Calculations on a 2D sheet of ordered WTe1.5S0.5 with HSE yield an E_vac − E_VBM of 5.11 eV.